Formula; Symmetry; System; Method; Remark; Result; experiment
In4GaP5; I-4m2; (100) surface, 8.2 Å film; DFT-PBEsol; -; computed band gap E_g 1.2 eV; bulk Ga0.2In0.8P (alloy, F-43m): band gap 1.54 eV (single crystal, 300 K, direct, absorption)
Ag1 As2 Au1 Ba2; P6̄m2; point defect v_Au (q = 0), 24-atom cell; DFT-PBEsol; -; average DOS within approximately ±0.4 eV of the Fermi level 0.207 states/eV per atom; -
Ge1 Ir1 La1 (112̄0); P6₃/mmc; 8.5 Å film; mBEEF; -; average DOS within approximately ±0.2 eV of the Fermi level 0.598 states/eV per atom; -
Bi3 Ga3 Sc10; P6̄2m; -; DFT (r2SCAN); -; average DOS within approximately ±0.4 eV of the Fermi level 0.691 states/eV per atom; -
LaNiRhSn2; P4/nmm; neutral Rh vacancy, 30-atom cell; DFT (r2SCAN); -; average DOS within approximately ±0.4 eV of the Fermi level 0.551 states/eV per atom; -
Ge3 Ti5; P3̄1m; point defect Sn_Ge, 1 in 18; DFT-PBEsol; -; average DOS within approximately ±0.4 eV of the Fermi level 0.751 states/eV per atom; -
Cr1 F1 Li2 O2; P3̄m1; point defect Co_Li, 1 in 8; DFT (r2SCAN); not the ground state; "net spin magnetization integrated over the cell 14 μ_B; maximum site-projected spin moment 2.568 μ_B"; -
As1 C2 Mo6 P1; Amm2; -; DFT (r2SCAN); -; average bond length from P to its 8 closest atoms 2.534 Å; -
In1 Mg2 Rh3 (100); Cmmm; 11.0 Å film; DFT (LDA); -; work function 4.7 eV; -
Pd5SnTe2; I4/mmm; sheet, 1 layer; r2SCAN+D3(BJ)-ATM+SOC; -; cleavage energy 0.5 J m-2; -
Pb5 S5 Se2 Sn2; Cm; point defect Bi_Pb (site 1 of 5), 1 in 15; hybrid DFT (HSE06); -; substitution energy E_sub 1.1 eV; -
Cd1 Mg1 O3 Zn1; C2/m; -; DFT-PBEsol; -; formation energy from the elements -1.7 eV per atom; -